First-principles data

an adlayer of AlF on Ir(211), 1.09 nm² cell by optB88-vdW//rev-vdW-DF2 (remark: not checked against measurements) → coverage-averaged adsorption energy at 0.9/nm², per adsorbate, negative when stable -3.96 eV, coverage-averaged adsorption energy at 5.5/nm², per adsorbate, negative when stable -4.08 eV, coverage-averaged adsorption energy at 6.4/nm², per adsorbate, negative when stable -3.97 eV, coverage-averaged adsorption energy at 11.0/nm², per adsorbate, negative when stable -3.76 eV, coverage-averaged adsorption energy at 11.9/nm², per adsorbate, negative when stable -3.64 eV, coverage-averaged adsorption energy at 12.8/nm², per adsorbate, negative when stable -3.53 eV
pristine tungsten (110) substrate, surface W atom (bonded to 10 W, and to F of the adsorbate; level with the adsorbate-free surface's top heavy atom; one of 8 alike) beside reacted MoF6 (split into F4Mo (on W) and 2 × F (on W)), surface concentration Γ = 0.88 nm⁻² by r2SCAN on r2SCAN+rVV10 geometries (remark: other products may be lower) → ground-state q_Bader(W) 0.29 e, Bader charge of W with the core hole (hole charge included) -0.30 e, local spin magnetic moment on W in the ground state 0.00 Bohr magnetons, local spin magnetic moment on W in the core-hole state -0.11 Bohr magnetons, difference between the highest and lowest initial-state W 4f7/2 shifts of like atoms 0.28 eV
vacancy-compensated Sr-doped Pca2₁ ZrO2, Sr on 3.12% of cation sites and vacancies on 1.56% of O sites, zero external stress, single Zr31SrO63 SQS cell, concerted ferroelectric switching by O migration across the cation layers via Pbcm by r2SCAN+rVV10 (remark: this method missed its lab check; real films switch at far lower fields) → ideal coercive field from the steepest point of the switching energy profile, forward 14.5 MV/cm, E_c (intrinsic, max. path slope, backward) 14.5 MV/cm
bare Cu(111) surface relative to amorphous Ta2O5 with 4.7 OH nm⁻², initial uptake of tetraisopropoxohafnium with no inhibitor, partial pressure of the precursor: 10 Pa by transition-state theory on rev-vdW-DF2//r2SCAN+rVV10 (no better than guessing on published processes) (remark: this method missed its lab check on sticking probabilities; first steps on ideal surfaces, not a film's selectivity; one patch of a glass that a learned potential made; the limits are for a further step that takes 1 s or no time; the slab has a lower form; this approach missed its lab check on selectivity; uptake on Cu(111) may be too high; uptake on Ta2O5 may be too high) → lower bound on log10(r_uptake on Cu(111) / r_uptake on Ta2O5) at 150 °C -2.8, lower bound on log10(r_uptake on Cu(111) / r_uptake on Ta2O5) at 250 °C -3.8, lower bound on log10(r_uptake on Cu(111) / r_uptake on Ta2O5) at 350 °C -4.4, upper bound on log10 of the uptake-rate ratio, Cu(111) to Ta2O5, at 150 °C 0.0, upper bound on log10 of the uptake-rate ratio, Cu(111) to Ta2O5, at 250 °C -0.7, upper bound on log10 of the uptake-rate ratio, Cu(111) to Ta2O5, at 350 °C -1.7